DFT results

double perovskite Ca2LaTaO6 by DFT (PBEsol) => B_0 133 GPa
MgZnHg4S5Se (Cm) by hybrid DFT (HSE06) (remark: doubtful: it includes the strain energy of another functional's geometry) => ΔE_mix vs. Cm MgZn5S5Se and Cm MgHg5S5Se 3.431 meV/atom
ScTiP2 (P4/mmm) by DFT (r2SCAN) => mass per unit volume 3.776 g/cc, mean nearest-neighbour (NN) spacing 2.565 angstrom, unit cell dimension a 3.642 angstrom, lattice constant c 5.131 angstrom, ⟨d_NN⟩ (Ti site, 6-fold coordination) 2.572 angstrom
ordered Ba0.8Ca0.2Se (R-3m) by optB88-vdW => harmonic average of the effective mass of holes over crystal directions 0.507 m_e, Voigt–Reuss–Hill shear modulus 24.25 GPa, Hill Young's modulus E_H 60.47 GPa, elastic stiffness constant C11 68.63 GPa, elastic stiffness constant C12 21.83 GPa
Ag3Ga (Pm-3m) by DFT (LDA) => DOS near E_F (about ±0.2 eV) 0.299 states/eV per atom, mean magnitude of the group velocity on the Fermi surface 11.66 10⁵ m/s
ordered Ga0.5Al0.5N (P3m1), at 3 GPa by PET-OMAD-S (machine-learned potential) => lattice thermal conductivity (κ_xx + κ_yy + κ_zz)/3 at 300 K 172.8 W/mK, 300 K lattice thermal conductivity (LTC) transverse to the c axis 198.9 W/mK, lattice contribution to the c-axis thermal conductivity at 300 K 120.6 W/mK, average κ_L at 300 K (isotopically pure) 187.8 W/mK
NbWSbP (Imm2), on the lattice of NbWAsP by DFT (r2SCAN) => DOS near E_F (about ±0.2 eV) 0.356 states/eV per atom, mean magnitude of the group velocity on the Fermi surface 5.390 10⁵ m/s, Drude plasma energy ħω_p averaged over directions 4.410 eV, direction-averaged ρλ 15.30 10⁻¹⁶ Ω m²
TiW2 (Fd-3m) by r²SCAN+rVV10 => mean atomic volume 17 A^3/atom
Ga2BP3 (P3m1), +2.4% uniaxial strain along [0001] by DFT (r2SCAN) => energy relative to the unstrained structure 7.080 meV/atom, uniaxial normal stress (compression negative) 5.387 GPa
MgScTi2N (P4/mmm) by r²SCAN+SOC => mean atomic volume 16 A^3/atom
ScGaAl3N5 (Imm2) by HSE06+BSE => lowest direct exciton binding energy 0.333 eV, refractive index at 589 nm including excitonic effects 2.285
Zn2SiO4 (P-3m1) by SOGGA (remark: without LO-TO splitting) => top zone-centre optical mode 918 cm⁻¹